DFT results

Q: What does DFT-r2SCAN give for a single Cl-for-O substitution in an amorphous oxide with cation composition In:Ga:Zn = 1:4:1 (Fermi level at the conduction band minimum, against ½Cl2 and ½O2) (remark: a learned potential made the glass; not checked against measurements; some of its traps are shallow in r2SCAN, and may ionise in a larger cell)?
A: The σ(E_f) over sites, q = -1 is 0.23 eV.

Q: What does HSE06 (relaxed in HSE06) give for an O vacancy in amorphous In-Ga-Zn oxide (In:Ga:Zn = 2:1:3) (Fermi level at the conduction band minimum, against ½O2) (remark: a learned potential made the glass; not checked against measurements)?
A: The σ(E_f) over sites, q = +2 is 0.77 eV.

Task: estimate the HISS result for V_O containing one H in amorphous In_3W_1Zn_2O_x (Fermi level at the conduction band minimum, against ½O2 and ½H2) (remark: a learned potential made the glass; not checked against measurements; single trapped electrons weren't searched, and may be lower in hybrids).
Answer: σ(E_f) over sites, q = +1 0.26 eV

Q: What does DFT-HSE06 give for interstitial O in amorphous In-Ga-Zn oxide (In:Ga:Zn = 2:1:1) (Fermi level at the conduction band minimum, against ½O2) (remark: a learned potential made the glass; not checked against measurements, and a related check on crystals missed)?
A: The σ(E_f) over sites, q = -2 is 0.34 eV.

Q: What does DFT-HSE06 give for vacant O site in amorphous In–Ge oxide (In:Ge = 5:1) (Fermi level at the conduction band minimum, against ½O2) (remark: a learned potential made the glass; not checked against measurements)?
A: The σ(E_f) over sites, q = +2 is 0.69 eV.

Q: What does HSE06 (relaxed in HSE06) give for oxygen vacancy in amorphous indium–hafnium–zinc oxide (In:Hf:Zn atomic ratio 3:1:2) (Fermi level at the conduction band minimum, against ½O2) (remark: a learned potential made the glass; not checked against measurements)?
A: The σ(E_f) over sites, q = +2 is 0.62 eV.

Q: What does DD-PBE0 give for an H-occupied O vacancy in amorphous In-Si oxide with In:Si = 14:1 (Fermi level at the conduction band minimum, against ½O2 and ½H2) (remark: a learned potential made the glass; not checked against measurements; some of its traps are shallow in r2SCAN, and may ionise in a larger cell; at some sites another trap is over 1 eV lower)?
A: The σ(E_f) over sites, q = -1 is 1.07 eV.

Q: What does DD-PBE0 give for interstitial H in amorphous Sn-Zn-O with an Sn/Zn atomic ratio of 1/1 (Fermi level at the conduction band minimum, against ½H2) (remark: a learned potential made the glass; not checked against measurements; some of its traps are shallow in r2SCAN, and may ionise in a larger cell)?
A: The σ(E_f) over sites, q = -1 is 0.47 eV.